Ba2 Hf1 Ir1 O6 (space group P63/mmc)
functional: DFT-r2SCAN
density: 8.76 g/cm³
energy above competing phases: -3 meV/atom
cohesive energy: 6.22 eV/atom

CsCl-type LaIn
functional: DFT-r2SCAN
density: 6.80 g/cm³
energy above competing phases: 19 meV/atom
cohesive energy: 3.81 eV/atom
states at Fermi level: 0.42 per eV per atom

In1 O4 Ru1 (space group P21/c)
functional: DFT-r2SCAN
density: 6.74 g/cm³
energy above competing phases: -10 meV/atom
cohesive energy: 4.73 eV/atom

Ag3 Ru1 S8 (space group P1)
functional: optB86b-vdW
density: 4.74 g/cm³
energy above competing phases: 195 meV/atom
states at Fermi level: 0.23 per eV per atom

Fe5 Y1 (space group F-43m)
functional: DFT-r2SCAN
density: 7.06 g/cm³
energy above competing phases: 107 meV/atom
cohesive energy: 4.48 eV/atom
states at Fermi level: 1.13 per eV per atom

Mg4 Se3 Te1 (space group R3m)
functional: r2SCAN+rVV10
density: 3.45 g/cm³
energy above competing phases: 37 meV/atom
cohesive energy: 3.56 eV/atom

As2 Sb4 Te3 (space group P3m1)
functional: r2SCAN+rVV10
density: 6.42 g/cm³
energy above competing phases: 29 meV/atom
cohesive energy: 2.80 eV/atom
states at Fermi level: 0.06 per eV per atom

perovskite NaVF3
functional: r2SCAN+U
density: 3.57 g/cm³
energy above competing phases: -11 meV/atom

Ca2 Nb1 O6 V1 (space group P21/c)
functional: r2SCAN+U
density: 4.57 g/cm³
energy above competing phases: -28 meV/atom

Ag1 Ba1 O3 Zn1 (space group C2/m)
functional: DFT-r2SCAN
density: 6.61 g/cm³
energy above competing phases: 144 meV/atom
cohesive energy: 3.97 eV/atom
states at Fermi level: 0.05 per eV per atom

cuprite Cu2O
functional: r2SCAN+U
density: 6.21 g/cm³
lab value: density = 6 g/cm³ (cubic, 298 K)

La3 Sb1 Se4 Sr1 (space group C2/m)
functional: DFT-r2SCAN
density: 5.44 g/cm³
energy above competing phases: 94 meV/atom
cohesive energy: 5.00 eV/atom
states at Fermi level: 0.10 per eV per atom